Calculated properties

Within DFT (r2SCAN), BaSrIn4O8 (Pm) (P = 4 GPa) is found to have a hole effective mass (harmonic mean over directions) of 1.442 mₑ.
Within DFT (LDA), NaHCl2 (Pnnm) (+4.5% uniaxial strain along [010]) (remark: doubtful) is found to have a hole effective mass (harmonic mean over directions) of 1.359 mₑ.
Within r2SCAN+rVV10, C18H16Cl2N4O2Se2 (P-1) is found to have a hole effective mass (harmonic mean over directions) of 4.288 mₑ.
Within rev-vdW-DF2, C6H16Al2Cl4N2 (P-1) (P = 1.5 GPa) is found to have a hole effective mass (harmonic mean over directions) of 2.445 mₑ.
ScAgS2 (P3m1) was studied in DFT (r2SCAN), where its hole effective mass (harmonic mean over directions) equals 0.480 mₑ, its G_VRH equals 20.68 GPa, its Young's modulus (Voigt–Reuss–Hill average) equals 56.75 GPa, its C11 equals 114.3 GPa and its C12 equals 47.36 GPa.
LaTiNO2 (I212121) (+2% biaxial strain in the (001) plane) was studied in DFT (r2SCAN) (remark: doubtful), where its hole effective mass (harmonic mean over directions) equals 0.988 mₑ.
Within DFT (r2SCAN), CuCaAlSe3 (Cm) (remark: doubtful) is found to have a hole effective mass (harmonic mean over directions) of 0.853 mₑ.
Within r2SCAN+D4, C16H6S6 (C2/c) is found to have a hole effective mass (harmonic mean over directions) of 1.323 mₑ.
Within DFT (PBEsol), MgZn5S3Te3 (P3m1) (uniaxial [11-20] strain of +0.75%) is found to have a hole effective mass (harmonic mean over directions) of 0.251 mₑ, a total energy per atom referenced to zero strain of 0.242 meV atom⁻¹ and a uniaxial stress (tension positive) of 0.504 GPa.
Ge2H6O2S (Cmcm) (uniaxial ε_[010] = -2.25%, ε⊥ = 0) was studied in rVV10 (remark: doubtful), where its hole effective mass (harmonic mean over directions) equals 1.152 mₑ.
Ca2Cu2Cr2TeS5 (Pm) was studied in SCAN+rVV10 (remark: doubtful), where its hole effective mass (harmonic mean over directions) equals 1.065 mₑ.
Within DFT (r2SCAN), Tl2MnFCl3 (Immm) (remark: not the ground state) is found to have a hole effective mass (harmonic mean over directions) of 0.890 mₑ and a max. atomic spin moment ms of 4.316 μB.
Within DFT (PBEsol), BaPbCl4 (P4/mmm) is found to have a hole effective mass (harmonic mean over directions) of 1.415 mₑ, a G_VRH of 12.28 GPa, a Young's modulus (Voigt–Reuss–Hill average) of 33.29 GPa, a C11 of 55.20 GPa and a C12 of 34.35 GPa.
CaK2I4 (C2/m) (in the unit cell of CaTl2I4) was studied in HSEsol (remark: doubtful), where its hole effective mass (harmonic mean over directions) equals 1.135 mₑ.
Within DFT (r2SCAN), Sn2TeO5 (P-421c) is found to have a hole effective mass (harmonic mean over directions) of 3.535 mₑ.
Cs3MoO3Cl3 (R3) was studied in AM05 (remark: doubtful), where its hole effective mass (harmonic mean over directions) equals 3.930 mₑ.
Li2Ta2SeS3 (P3m1) was studied in DFT (r2SCAN), where its hole effective mass (harmonic mean over directions) equals 0.585 mₑ, its G_VRH equals 61.32 GPa, its Young's modulus (Voigt–Reuss–Hill average) equals 149.0 GPa, its C11 equals 206.0 GPa and its C12 equals 52.41 GPa.
Within rev-vdW-DF2, HgB2C8N8 (P-3m1) (at 1 GPa) (remark: doubtful) is found to have a hole effective mass (harmonic mean over directions) of 3.876 mₑ.
ZrSn2S4Se2 (Cm) was studied in r2SCAN+D3(BJ), where its hole effective mass (harmonic mean over directions) equals 0.451 mₑ.
Bi2Ge3O9 (P63/m) was studied in r2SCAN+D3(BJ), where its hole effective mass (harmonic mean over directions) equals 1.466 mₑ.
TlPbIBr2 (Cmc21) was studied in DFT (r2SCAN) (remark: doubtful), where its hole effective mass (harmonic mean over directions) equals 0.757 mₑ.
Within MS0, Al7NSb6 (I-4m2) is found to have a hole effective mass (harmonic mean over directions) of 0.243 mₑ.
15R-SiC (R3m) (+0.75% shear strain between [11-20] and [1-100]) was studied in BLYP, where its hole effective mass (harmonic mean over directions) equals 0.778 mₑ. Experimentally, SiC (6H, P63mc) has a hole mass of 1 m_e (p-type, Hall measurements).
Within DFT (r2SCAN), Sr3TiGeO7 (I4mm) (on the lattice of Sr3TiSnO7) (remark: doubtful) is found to have a hole effective mass (harmonic mean over directions) of 1.706 mₑ.
IrTeF (P3m1) was studied in r2SCAN+D3(BJ), where its hole effective mass (harmonic mean over directions) equals 0.391 mₑ, its G_VRH equals 30.31 GPa, its Young's modulus (Voigt–Reuss–Hill average) equals 78.17 GPa, its C11 equals 169.5 GPa and its C12 equals 64.22 GPa.
Within rSCAN, LiHfPtGa (F-43m) is found to have a hole effective mass (harmonic mean over directions) of 0.569 mₑ and a median energy of optical excitations of 3.550 eV.
Within DFT (r2SCAN), Ag2CdSiS2Se2 (C2) (uniaxial ε_[010] = +1.6%, ε⊥ = 0) is found to have a hole effective mass (harmonic mean over directions) of 1.053 mₑ, a total energy per atom referenced to zero strain of 1.170 meV atom⁻¹ and a uniaxial stress (tension positive) of 1.104 GPa.
C4H7BrINTe2 (Cc) (P = 6 GPa) was studied in r2SCAN+D4, where its hole effective mass (harmonic mean over directions) equals 1.581 mₑ.
C3H9In (P42/n) (at 1.5 GPa) was studied in rVV10 (remark: doubtful), where its hole effective mass (harmonic mean over directions) equals 1.533 mₑ.
Within TPSS, Rb3ClBr2 (P-3m1) (remark: doubtful) is found to have a hole effective mass (harmonic mean over directions) of 2.081 mₑ.
C4H8N2O3 (P21) (P = 2 GPa) was studied in vdW-DF3-opt1, where its hole effective mass (harmonic mean over directions) equals 2.281 mₑ.
BaSrAl2F10 (C2) was studied in DFT (r2SCAN) (remark: doubtful), where its hole effective mass (harmonic mean over directions) equals 6.901 mₑ.